## inward diffusive transport of N at the mixed Si–Ti termination of Ti5Si3(0001), N overlayer of areal density 4.2 nm⁻² (2 atoms per cell), most weakly held atom penetrating from its optimal site on the surface to its optimal site no more than 2.15 Å beneath it, remainder left adsorbed
rev-vdW-DF2 results
remark: not checked against measurements; metastable, as a structure with one of the layer's atoms under the surface lies lower; a whole plane shifted sideways, so it may depend on the slab's size; a lower route may have been missed; not the effective barrier, as the route passes a lower minimum that would trap the atom
ETS − EIS without zero-point energy: 0.40 eV

## inward diffusive transport of oxygen at the stepped (211)-oriented Rh surface, 7 O adatoms per cell (9.9 per nm²), the least tightly bound one going from its lowest-energy absorbed state up to 2.15 Å deep to the lowest-energy one 2.15–4.3 Å deep, the rest staying on the surface
RPBE on rescaled rev-vdW-DF2 geometries results
remark: not checked against measurements; metastable, as a structure with another adatom moved lies lower; a whole plane shifted sideways, so it may depend on the slab's size; a lower route may have been missed; not the effective barrier, as the route passes a lower minimum that would trap the atom
ETS − EIS without zero-point energy: 2.16 eV